Relaxed structures from a DFT study of interstitial O near the interface of SiO2 on GaN(1-100)

They can include metastable forms and reference structures, such as a clean host or a free molecule. Learned potentials proposed many of the starting structures, and made any amorphous part.

A periodic cell (Ga80H4N80O71Si35, charge +1, net moment 1 μB), relaxed in r2SCAN:
270
Lattice="12.7344 0 0 0 10.3688 0 -0.7418 0.9081 25.2844" pbc="T T T"
N 10.892 4.705 0.414
Ga 10.908 2.732 0.589
N 4.574 4.846 0.626
Ga 1.393 8.05 0.604
N 1.463 10.039 0.599
Ga 1.406 2.801 0.682
N 7.71 4.614 0.691
N 1.397 4.754 0.667
Ga 10.937 7.941 0.652
Ga 7.738 8.023 0.705
N 10.851 9.892 0.653
Ga 4.593 2.889 0.799
Ga 4.548 8.066 0.799
N 4.622 10.019 0.826
Ga 7.733 2.704 0.945
N 7.698 9.989 0.902
Ga 12.523 0.244 1.493
Ga 9.337 5.363 1.538
Ga 12.483 5.428 1.465
N 12.514 2.194 1.574
Ga 6.17 5.429 1.647
Ga 2.968 5.486 1.591
N 9.342 7.314 1.625
N 12.551 7.38 1.59
Ga 9.349 0.217 1.723
Ga 2.985 0.288 1.688
N 2.983 2.239 1.684
N 9.408 2.16 1.726
N 2.921 7.427 1.673
N 6.16 7.374 1.683
Ga 6.146 0.272 1.834
N 6.113 2.21 1.834
N 12.509 4.792 3.348
Ga 12.515 2.83 3.412
N 2.973 4.817 3.434
N 9.35 4.781 3.417
Ga 12.536 8.014 3.421
N 12.532 9.978 3.375
Ga 9.377 2.829 3.519
Ga 2.969 2.861 3.501
N 6.153 4.807 3.493
Ga 2.943 8.032 3.498
Ga 6.159 8.007 3.521
Ga 9.353 7.978 3.463
N 9.354 9.934 3.527
N 2.968 9.989 3.499
Ga 6.152 2.858 3.607
N 6.152 9.955 3.611
Ga 1.355 5.436 4.335
Ga 10.95 5.426 4.338
Ga 7.774 0.236 4.448
Ga 10.969 0.232 4.376
Ga 1.356 0.258 4.367
N 1.359 2.213 4.384
N 7.78 2.195 4.45
N 10.967 2.188 4.415
Ga 4.547 5.449 4.398
Ga 7.769 5.429 4.383
N 1.358 7.387 4.415
N 4.541 7.394 4.424
N 7.765 7.373 4.417
N 10.96 7.376 4.387
Ga 4.542 0.256 4.453
N 4.538 2.21 4.462
Ga 1.366 2.845 6.219
Ga 10.95 2.84 6.236
N 1.368 4.8 6.195
N 4.558 4.804 6.243
N 7.761 4.794 6.23
N 10.944 4.797 6.2
Ga 1.375 8.028 6.246
Ga 10.961 8.02 6.226
N 1.373 9.983 6.214
N 10.958 9.973 6.223
Ga 7.775 2.84 6.27
Ga 4.555 2.851 6.274
Ga 4.549 8.027 6.262
Ga 7.76 8.021 6.25
N 4.55 9.977 6.274
N 7.766 9.971 6.275
Ga -0.209 5.439 7.14
Ga 2.952 5.441 7.139
Ga 6.164 5.437 7.147
Ga 9.357 5.434 7.134
N 9.369 7.384 7.15
Ga 9.371 10.618 7.149
N -0.209 2.204 7.172
N 2.951 2.205 7.157
N 6.168 2.206 7.164
N 9.369 2.204 7.19
N -0.195 7.39 7.205
N 2.956 7.393 7.204
N 6.151 7.387 7.165
Ga -0.2 10.617 7.153
Ga 2.953 10.62 7.156
Ga 6.157 10.618 7.154
Ga 2.965 2.845 8.976
Ga 9.361 2.846 9.026
Ga -0.215 2.852 8.995
Ga 6.175 2.852 8.986
N -0.215 4.809 8.998
N 2.951 4.801 8.985
N 6.165 4.805 8.993
N 9.348 4.796 8.982
Ga 6.147 8.027 8.998
Ga 9.371 8.037 8.972
N -0.195 9.981 8.995
N 2.963 9.98 8.989
N 6.157 9.976 8.979
N 9.366 9.991 8.988
Ga -0.172 8.032 9.05
Ga 2.964 8.034 9.053
N 1.373 2.198 9.897
N 4.575 2.194 9.866
N 7.756 2.225 9.946
Ga 4.556 5.449 9.883
Ga 7.765 5.426 9.919
Ga 10.916 5.437 9.905
Ga 1.377 5.462 9.915
N 7.771 7.377 9.855
N 10.954 7.388 9.94
Ga 1.391 10.6 9.927
Ga 4.564 10.602 9.895
Ga 7.748 10.639 9.867
Ga 10.955 10.636 9.901
N 10.954 2.225 9.983
N 4.555 7.397 9.98
N 1.408 7.404 10.084
Ga 7.776 8.057 11.636
Ga 1.399 2.87 11.682
Ga 4.577 2.853 11.66
N 4.546 4.811 11.695
Ga 10.939 8.05 11.748
N 4.558 9.957 11.71
N 7.739 10 11.671
N 10.953 9.991 11.723
Ga 7.737 2.854 11.796
Ga 10.965 2.868 11.832
N 1.34 4.837 11.765
N 7.779 4.795 11.777
N 10.872 4.82 11.767
Ga 4.588 8.024 11.843
N 1.408 9.95 11.752
Ga 1.442 8.033 12.001
N 2.986 2.205 12.529
Ga 6.149 5.4 12.645
Ga -0.262 5.498 12.59
N 6.262 7.352 12.613
N 9.325 7.45 12.646
Ga 9.329 10.616 12.599
N -0.118 2.167 12.725
N 6.123 2.157 12.703
N 9.353 2.18 12.668
Ga 2.987 5.4 12.71
Ga -0.188 10.519 12.674
Ga 2.999 10.595 12.7
Ga 6.151 10.561 12.657
Ga 9.303 5.474 12.801
N -0.239 7.388 12.863
N 3.107 7.358 13.121
H 9.341 2.448 13.655
Si 2.975 2.779 14.184
O 2.824 4.362 14.176
O 5.992 4.436 14.177
O 11.855 4.62 14.19
O 6.097 9.564 14.186
O 9.194 9.805 14.195
H 2.965 10.228 14.171
Si 5.833 2.855 14.309
Si 6.383 7.993 14.261
Si 9.23 8.209 14.257
O -0.168 9.611 14.267
Si 0.183 2.44 14.412
Si 12.168 8.079 14.508
O 9.275 5.088 14.59
O 4.372 2.334 14.829
O 0.232 4.097 14.826
O 1.678 2.052 14.868
Si 3.646 7.48 14.907
O 7.842 7.643 14.898
O 10.621 7.766 14.928
O 5.229 7.097 14.952
O 11.726 1.697 15.152
O 6.805 2.2 15.382
O 0.176 7.34 15.729
O 3.675 8.913 15.702
O 2.888 6.413 15.849
Si 9.291 4.689 16.155
O 10.258 3.403 16.345
Si 11.277 2.219 16.623
O 7.85 4.176 16.654
Si 7.23 2.709 16.859
O 8.161 1.471 17.242
O -0.127 2.779 17.331
O 9.729 5.785 17.252
Si 3.903 9.155 17.311
Si 0.117 7.563 17.358
O 10.693 0.98 17.454
Si 2.805 6.385 17.488
O 0.443 9.14 17.518
O 2.816 10.299 17.682
O 1.253 6.55 17.916
O 6.146 2.91 18.019
O 3.626 7.695 17.977
O 5.305 9.604 18.009
O 3.435 5.069 18.177
O 11.502 7.299 18.186
Si 9.296 1.075 18.274
Si 1.436 9.978 18.469
Si 10.15 6.524 18.626
Si 0.385 2.503 18.845
O 8.976 10.04 18.908
O 0.762 0.951 19.011
O 1.628 3.447 19.067
O 8.948 7.502 19.092
O 9.421 2.291 19.335
Si 3.079 4.003 19.362
Si 5.701 2.534 19.524
O 4.109 2.773 19.469
Si 5.631 9.825 19.613
O 1.804 9 19.676
O 6.057 0.998 19.845
O 11.968 2.907 19.88
O 10.447 5.602 19.947
Si 8.533 8.847 19.878
O 6.915 8.924 20.078
Si 10.571 2.388 20.481
O 4.291 9.561 20.508
O 6.408 3.419 20.694
O 3.061 4.678 20.82
Si 2.896 8.773 20.829
O 3.293 7.229 20.898
O 10.796 0.879 20.977
O 8.153 5.353 21.142
O 5.444 5.794 21.202
Si 9.751 5.088 21.331
O 9.412 9.005 21.251
O 10.052 3.502 21.52
Si 6.68 4.786 21.516
Si 3.849 5.879 21.521
O 12.052 8.98 21.777
Si 10.683 9.867 21.814
O 2.054 9.153 22.144
O 10.344 5.775 22.707
Si 0.575 9.293 22.79
O 6.695 4.677 23.144
O 3.469 5.801 23.106
O 0.307 10.882 23.111
O 10.524 10.392 23.33
O 2.629 0.897 23.842
O 8.213 11.046 23.824
O 8.265 6.609 23.943
O 5.431 11.081 23.886
Si 9.873 6.47 24.101
O 5.629 6.823 24.118
Si 6.895 5.848 24.236
O 0.545 8.433 24.156
Si 9.749 1.029 24.289
Si 1.094 1.296 24.255
O 10.103 2.593 24.364
O 0.788 2.86 24.364
Si 4.036 6.632 24.359
O 10.439 7.928 24.374
Si 6.863 1.18 24.542
Si 4.031 1.31 24.497
O 4.081 2.905 24.543
O 3.479 8.114 24.515
H 7.05 8.725 24.475
O 6.962 2.752 24.663
H 0.687 6 24.984

A periodic cell (Ga80H4N80O71Si35, charge +1, net moment 1 μB), relaxed in r2SCAN:
270
Lattice="12.7344 0 0 0 10.3688 0 -0.7418 0.9081 25.2844" pbc="T T T"
N 10.892 4.712 0.412
Ga 10.904 2.738 0.588
N 4.571 4.847 0.63
Ga 10.932 7.944 0.647
Ga 1.392 8.048 0.604
N 10.852 9.897 0.641
N 1.464 10.037 0.597
Ga 1.403 2.8 0.679
N 7.71 4.619 0.697
N 1.395 4.753 0.667
Ga 7.737 8.023 0.69
Ga 4.592 2.889 0.798
Ga 4.549 8.069 0.805
N 4.622 10.021 0.827
Ga 7.731 2.706 0.94
N 7.698 9.991 0.901
Ga 12.52 0.243 1.488
Ga 9.336 5.369 1.54
Ga 12.48 5.429 1.464
N 12.511 2.193 1.57
Ga 2.966 5.485 1.592
N 9.341 7.317 1.625
N 12.547 7.381 1.587
Ga 9.348 0.217 1.717
Ga 2.985 0.287 1.688
N 2.981 2.238 1.682
N 9.405 2.162 1.723
Ga 6.168 5.432 1.651
N 2.918 7.426 1.675
N 6.159 7.375 1.686
Ga 6.148 0.273 1.833
N 6.111 2.212 1.831
N 12.503 4.789 3.348
Ga 12.509 2.827 3.407
N 2.969 4.813 3.436
N 9.346 4.778 3.418
Ga 12.53 8.011 3.419
N 12.527 9.975 3.372
Ga 9.371 2.826 3.515
Ga 2.965 2.858 3.497
N 6.149 4.806 3.496
Ga 2.939 8.029 3.499
Ga 6.157 8.004 3.519
Ga 9.349 7.975 3.46
N 9.35 9.932 3.524
N 2.965 9.986 3.499
Ga 6.147 2.857 3.602
N 6.147 9.952 3.61
Ga 1.349 5.432 4.333
Ga 10.944 5.422 4.339
Ga 7.769 0.231 4.447
Ga 10.963 0.226 4.372
Ga 1.351 0.253 4.363
N 1.355 2.208 4.379
N 7.773 2.19 4.447
N 10.961 2.183 4.41
Ga 4.544 5.447 4.397
Ga 7.766 5.426 4.384
N 1.354 7.383 4.415
N 4.538 7.391 4.428
N 7.761 7.37 4.421
N 10.956 7.371 4.388
Ga 4.538 0.251 4.452
N 4.535 2.205 4.459
Ga 1.36 2.838 6.21
Ga 10.938 2.831 6.229
N 1.361 4.793 6.195
N 4.554 4.799 6.244
N 7.756 4.788 6.233
N 10.934 4.787 6.201
Ga 1.369 8.02 6.244
Ga 10.953 8.01 6.225
N 1.367 9.975 6.213
N 10.95 9.964 6.223
Ga 4.549 2.845 6.268
Ga 7.763 2.834 6.263
Ga 4.545 8.021 6.262
Ga 7.756 8.013 6.251
N 4.544 9.971 6.276
N 7.756 9.964 6.276
Ga 2.946 5.436 7.133
Ga 6.162 5.431 7.145
Ga 9.352 5.424 7.143
Ga 12.515 5.428 7.139
Ga -0.208 10.606 7.148
Ga 9.361 10.607 7.148
N 2.946 2.198 7.15
N 6.158 2.199 7.168
N 9.353 2.194 7.181
N 12.517 2.192 7.155
N -0.2 7.379 7.205
N 2.95 7.387 7.208
N 6.146 7.381 7.172
N 9.363 7.374 7.155
Ga 2.946 10.612 7.153
Ga 6.149 10.61 7.155
Ga -0.232 2.834 8.97
Ga 2.955 2.841 8.961
Ga 6.163 2.843 8.987
Ga 9.336 2.836 9.009
N -0.225 4.791 8.996
N 2.947 4.798 8.982
N 6.164 4.797 8.999
N 9.343 4.785 8.994
Ga -0.185 8.017 9.047
Ga 6.146 8.021 9.001
Ga 9.368 8.019 8.976
N -0.204 9.965 8.991
N 2.957 9.972 8.994
N 6.144 9.97 8.988
N 9.351 9.973 8.988
Ga 2.956 8.027 9.054
N 1.365 2.179 9.865
N 4.558 2.191 9.875
N 10.926 2.198 9.934
Ga 4.557 5.447 9.862
Ga 7.765 5.412 9.932
Ga 10.918 5.416 9.935
Ga 1.358 5.452 9.902
N 7.765 7.364 9.865
N 10.951 7.367 9.946
Ga 1.378 10.581 9.923
Ga 4.551 10.598 9.898
Ga 7.74 10.629 9.869
Ga 10.943 10.607 9.899
N 7.734 2.216 9.957
N 4.55 7.395 9.992
N 1.401 7.394 10.088
Ga 1.35 2.865 11.629
Ga 7.788 8.045 11.643
Ga 4.56 2.853 11.659
N 1.358 4.831 11.747
N 4.553 4.812 11.693
N 10.947 9.947 11.718
N 4.538 9.972 11.735
N 7.726 9.991 11.676
Ga 7.713 2.842 11.809
Ga 10.92 2.849 11.757
N 7.774 4.783 11.806
N 10.892 4.796 11.789
Ga 4.599 8.039 11.844
Ga 10.952 8.001 11.763
N 1.396 9.932 11.76
Ga 1.394 8.013 12.002
N 2.939 2.251 12.53
N -0.182 2.118 12.596
N 9.33 2.154 12.645
Ga 2.988 5.485 12.56
N 6.265 7.356 12.623
Ga 9.331 10.589 12.594
N 6.074 2.161 12.738
Ga -0.247 5.373 12.741
Ga 6.155 5.405 12.66
N 9.329 7.425 12.657
Ga -0.211 10.519 12.68
Ga 2.966 10.586 12.701
Ga 6.149 10.563 12.666
Ga 9.335 5.445 12.813
N -0.24 7.316 12.906
N 3.122 7.37 13.139
H 9.364 2.43 13.629
Si -0.062 2.699 14.228
Si 2.85 2.683 14.183
O -0.361 4.273 14.214
O 2.789 4.426 14.183
O 5.873 4.446 14.188
O 6.114 9.572 14.198
O 9.202 9.785 14.194
H 2.908 10.385 14.212
Si 5.75 2.864 14.335
Si 6.411 8.003 14.267
Si 9.25 8.19 14.265
O -0.178 9.602 14.265
Si 12.18 8.066 14.521
O 9.413 5.038 14.588
O 1.434 2.298 14.798
O 1.702 4.998 14.831
O 4.25 2.399 14.866
Si 3.687 7.512 14.924
O 7.859 7.626 14.904
O 10.635 7.751 14.949
O 5.26 7.121 14.973
O 11.594 1.845 15.052
O 6.66 2.188 15.438
O 3.688 8.948 15.703
O 0.21 7.359 15.75
O 3.001 6.441 15.921
Si 9.336 4.712 16.165
O 7.868 4.165 16.542
Si 11.322 2.259 16.598
O 10.339 3.506 16.553
Si 7.252 2.72 16.848
O 8.233 1.496 17.14
O -0.003 2.708 17.234
O 9.644 5.87 17.242
Si 3.914 9.209 17.317
O 10.748 1.009 17.431
Si 0.131 7.585 17.377
O 0.428 9.167 17.546
Si 2.85 6.436 17.56
O 2.802 10.332 17.668
O 1.29 6.595 17.938
O 3.664 7.757 18.01
O 5.31 9.676 18.008
O 6.257 2.938 18.079
Si 9.329 1.086 18.215
O 3.475 5.118 18.236
O 11.513 7.28 18.181
Si 1.436 10.004 18.484
Si 10.139 6.544 18.623
Si 0.415 2.518 18.788
O 8.975 10.043 18.823
O 1.645 3.478 19.049
O 0.791 0.978 19.054
O 8.96 7.528 19.118
O 9.397 2.264 19.324
O 4.136 2.781 19.422
Si 3.1 4.008 19.378
Si 5.727 2.548 19.55
Si 5.638 9.845 19.623
O 11.938 2.957 19.739
O 1.822 9.014 19.674
O 6.057 1.013 19.883
O 10.439 5.609 19.932
Si 8.547 8.894 19.854
O 6.93 8.951 20.063
Si 10.588 2.405 20.422
O 4.305 9.542 20.514
O 6.389 3.426 20.743
Si 2.905 8.759 20.829
O 10.886 0.913 20.933
O 3.093 4.642 20.853
O 3.276 7.204 20.87
O 8.156 5.345 21.147
O 5.452 5.816 21.218
O 9.425 9.092 21.217
Si 9.758 5.09 21.322
O 10.087 3.507 21.483
Si 6.682 4.8 21.54
Si 3.853 5.877 21.531
O 12.06 8.99 21.768
Si 10.715 9.916 21.786
O 2.063 9.13 22.146
O 10.344 5.776 22.702
Si 0.582 9.286 22.789
O 3.461 5.817 23.11
O 0.322 10.876 23.106
O 6.696 4.688 23.163
O 10.534 10.44 23.298
O 2.633 0.894 23.841
O 8.214 11.049 23.821
O 8.266 6.615 23.943
O 5.43 11.082 23.885
Si 9.873 6.477 24.097
O 5.624 6.827 24.126
Si 6.895 5.863 24.249
O 0.543 8.428 24.155
Si 9.748 1.045 24.279
Si 1.098 1.293 24.255
O 10.093 2.61 24.36
O 0.788 2.856 24.362
Si 4.033 6.638 24.368
O 10.437 7.938 24.363
Si 6.863 1.179 24.541
Si 4.033 1.311 24.498
O 4.077 2.907 24.54
O 3.473 8.12 24.52
H 7.042 8.732 24.468
O 6.958 2.752 24.66
H 0.686 6.001 24.985

A periodic cell (Ga80H4N80O71Si35, charge +2), relaxed in r2SCAN:
270
Lattice="12.7344 0 0 0 10.3688 0 -0.7418 0.9081 25.2844" pbc="T T T"
N 10.893 4.711 0.411
Ga 10.905 2.736 0.585
N 4.577 4.847 0.625
Ga 10.94 7.944 0.646
Ga 1.393 8.044 0.599
N 10.852 9.895 0.641
N 1.463 10.033 0.595
Ga 1.403 2.797 0.674
N 7.713 4.618 0.698
N 1.396 4.75 0.664
Ga 7.736 8.025 0.728
Ga 4.591 2.887 0.791
Ga 4.543 8.069 0.805
N 4.62 10.019 0.827
Ga 7.732 2.704 0.934
N 7.696 9.985 0.904
Ga 12.522 0.242 1.486
Ga 9.341 5.362 1.54
Ga 12.482 5.426 1.462
N 12.51 2.191 1.568
Ga 2.967 5.482 1.588
N 9.345 7.313 1.625
N 12.549 7.378 1.587
Ga 9.352 0.217 1.716
Ga 2.982 0.286 1.685
N 2.981 2.237 1.678
N 9.403 2.16 1.722
Ga 6.168 5.425 1.651
N 2.918 7.423 1.675
N 6.158 7.372 1.687
Ga 6.142 0.274 1.834
N 6.112 2.211 1.828
N 12.502 4.788 3.348
Ga 12.508 2.825 3.405
N 2.969 4.812 3.434
N 9.345 4.777 3.419
Ga 12.531 8.011 3.417
N 12.525 9.974 3.372
Ga 9.369 2.824 3.514
Ga 2.964 2.857 3.494
N 6.15 4.804 3.497
Ga 2.936 8.028 3.497
Ga 6.153 8.005 3.526
Ga 9.349 7.976 3.466
N 9.348 9.931 3.523
N 2.963 9.985 3.498
Ga 6.146 2.855 3.601
N 6.146 9.951 3.611
Ga 1.348 5.431 4.33
Ga 10.944 5.42 4.338
Ga 7.767 0.232 4.446
Ga 10.963 0.226 4.371
Ga 1.349 0.253 4.362
N 1.354 2.208 4.378
N 7.772 2.19 4.448
N 10.959 2.182 4.41
Ga 4.543 5.444 4.395
Ga 7.766 5.423 4.385
N 1.352 7.381 4.415
N 4.536 7.39 4.427
N 7.76 7.368 4.42
N 10.955 7.37 4.388
Ga 4.535 0.251 4.45
N 4.534 2.205 4.458
Ga 1.357 2.838 6.207
Ga 10.935 2.832 6.228
N 1.359 4.794 6.194
N 4.554 4.799 6.245
N 7.756 4.788 6.237
N 10.931 4.787 6.203
Ga 1.366 8.021 6.242
Ga 10.95 8.011 6.225
N 1.364 9.976 6.214
N 10.945 9.964 6.224
Ga 4.548 2.845 6.266
Ga 7.761 2.834 6.264
Ga 4.542 8.022 6.261
Ga 7.754 8.013 6.252
N 4.542 9.971 6.276
N 7.753 9.963 6.277
Ga 2.945 5.437 7.127
Ga 6.16 5.431 7.146
Ga 9.351 5.424 7.146
Ga 12.512 5.429 7.134
Ga 9.358 10.608 7.148
Ga 12.523 10.607 7.145
N 2.944 2.199 7.151
N 6.156 2.199 7.171
N 9.35 2.195 7.185
N 12.515 2.193 7.156
N -0.204 7.38 7.205
N 2.947 7.388 7.207
N 6.143 7.381 7.173
N 9.361 7.375 7.158
Ga 2.943 10.613 7.151
Ga 6.146 10.611 7.154
Ga -0.236 2.837 8.967
Ga 2.953 2.842 8.959
Ga 6.16 2.844 8.988
Ga 9.331 2.837 9.012
N -0.229 4.794 8.995
N 2.948 4.8 8.979
N 6.164 4.797 9.005
N 9.344 4.787 9.006
Ga -0.193 8.021 9.043
Ga 2.954 8.031 9.048
Ga 6.144 8.022 9
Ga 9.362 8.021 8.978
N -0.21 9.969 8.994
N 2.952 9.976 8.995
N 6.14 9.971 8.99
N 9.344 9.975 8.991
N 1.361 2.184 9.868
N 4.554 2.193 9.88
N 10.924 2.203 9.94
Ga 4.555 5.448 9.859
Ga 7.763 5.415 9.938
Ga 10.919 5.419 9.938
Ga 1.358 5.46 9.882
N 7.761 7.366 9.871
Ga 1.373 10.587 9.918
Ga 4.548 10.6 9.896
Ga 7.733 10.63 9.872
Ga 10.935 10.612 9.896
N 7.73 2.218 9.964
N 4.545 7.395 9.991
N 10.946 7.369 9.953
N 1.396 7.401 10.085
Ga 1.345 2.875 11.624
Ga 7.779 8.046 11.648
Ga 4.56 2.853 11.662
N 1.354 4.841 11.729
N 4.549 4.811 11.698
N 4.534 9.973 11.736
N 7.715 9.992 11.681
N 10.937 9.959 11.721
Ga 7.706 2.843 11.815
Ga 10.907 2.846 11.758
N 7.776 4.785 11.82
N 10.9 4.794 11.813
Ga 4.598 8.041 11.836
Ga 10.937 8.014 11.763
N 1.388 9.944 11.764
Ga 1.384 8.024 11.988
N 2.931 2.261 12.535
Ga 2.982 5.489 12.535
N -0.186 2.14 12.614
N 6.254 7.356 12.628
Ga 9.318 10.593 12.598
N 9.323 2.157 12.652
Ga -0.239 5.409 12.703
Ga 6.152 5.407 12.664
N 9.322 7.43 12.665
Ga -0.222 10.526 12.677
Ga 2.964 10.584 12.695
Ga 6.143 10.563 12.678
N 6.065 2.163 12.751
Ga 9.335 5.452 12.829
N -0.246 7.338 12.906
N 3.105 7.364 13.13
H 9.357 2.433 13.636
Si 2.843 2.64 14.193
Si -0.027 2.684 14.244
O -0.13 4.321 14.24
O 2.675 4.407 14.171
O 5.869 4.455 14.195
O 6.093 9.566 14.207
O 9.176 9.792 14.199
H 2.925 10.422 14.215
Si 5.748 2.873 14.348
Si 6.394 7.998 14.274
Si 9.235 8.198 14.272
O -0.198 9.628 14.272
Si 12.167 8.088 14.526
O 9.545 5.019 14.591
O 1.439 2.24 14.825
O 4.24 2.437 14.888
O 1.675 4.989 14.883
Si 3.662 7.499 14.9
O 7.846 7.615 14.904
O 5.235 7.114 14.974
O 10.625 7.772 14.954
O 11.549 1.95 15.059
O 6.634 2.176 15.456
O 0.201 7.368 15.743
O 3.639 8.926 15.684
O 2.964 6.397 15.886
Si 9.375 4.73 16.176
O 7.903 4.149 16.457
Si 11.344 2.3 16.641
O 10.407 3.581 16.661
Si 7.278 2.725 16.837
O 8.271 1.506 17.11
O 0.057 2.678 17.232
O 9.594 5.914 17.241
Si 3.896 9.191 17.299
O 10.768 1.033 17.442
Si 0.113 7.584 17.375
Si 2.822 6.405 17.548
O 0.413 9.163 17.549
O 2.788 10.314 17.656
O 1.267 6.577 17.918
O 3.654 7.721 17.962
O 5.293 9.65 17.988
O 6.333 2.983 18.099
Si 9.336 1.082 18.212
O 3.452 5.088 18.207
O 11.498 7.276 18.175
Si 1.43 9.987 18.489
Si 10.123 6.549 18.632
Si 0.434 2.496 18.804
O 8.976 10.03 18.794
O 0.799 0.957 19.082
O 1.654 3.455 19.098
O 8.954 7.525 19.148
O 9.381 2.243 19.339
O 4.164 2.775 19.378
Si 3.117 3.99 19.376
Si 5.755 2.554 19.543
Si 5.632 9.843 19.602
O 11.924 2.948 19.701
O 1.83 8.976 19.655
O 6.069 1.009 19.839
O 10.439 5.598 19.925
Si 8.541 8.904 19.853
O 6.924 8.956 20.051
Si 10.59 2.397 20.418
O 4.299 9.55 20.496
O 6.38 3.411 20.768
O 3.144 4.634 20.844
Si 2.91 8.751 20.822
O 10.909 0.911 20.93
O 3.297 7.201 20.863
O 8.168 5.324 21.153
O 5.482 5.827 21.217
O 9.414 9.118 21.215
Si 9.77 5.081 21.322
O 10.108 3.501 21.485
Si 6.692 4.792 21.548
Si 3.884 5.878 21.525
O 12.055 8.98 21.769
Si 10.719 9.918 21.784
O 2.061 9.125 22.132
O 10.346 5.774 22.703
Si 0.582 9.278 22.784
O 3.49 5.817 23.104
O 0.322 10.868 23.103
O 6.697 4.694 23.174
O 10.536 10.441 23.297
O 2.633 0.888 23.84
O 8.211 11.032 23.826
O 8.27 6.632 23.948
O 5.43 11.067 23.887
Si 9.878 6.478 24.095
O 5.638 6.852 24.136
Si 1.097 1.287 24.25
O 0.551 8.421 24.152
Si 9.746 1.04 24.278
Si 6.901 5.872 24.252
O 10.081 2.607 24.359
O 0.787 2.851 24.358
Si 4.043 6.644 24.365
O 10.446 7.938 24.364
Si 6.86 1.171 24.538
Si 4.032 1.303 24.495
O 4.084 2.9 24.537
O 3.476 8.122 24.518
H 7.068 8.728 24.489
O 6.959 2.744 24.657
H 0.686 6 24.983
